First-principles data

[DFT (r2SCAN)] Na2CoMnO4 (space group No. 10): formation energy = -1.8 eV per atom
[DFT-PBE] TaIrB2 (space group No. 62): formation energy = -0.5 eV per atom
[DFT (r2SCAN)] KMgPO4 (space group I-4): formation energy = -2.7 eV per atom
[DFT (r2SCAN)] HoOsGa3 (space group Pm-3m): formation energy = -0.5 eV per atom
[r2SCAN+U] LiVO2 (space group No. 141): formation energy = -2.5 eV per atom
[DFT (r2SCAN)] MnIr2Al4 (space group Immm): formation energy = -0.6 eV per atom
[r2SCAN+D4] ZrNbI5 (space group P-1): formation energy = -0.9 eV per atom
[DFT (r2SCAN)] ReF4 (space group No. 13): formation energy = -2.1 eV per atom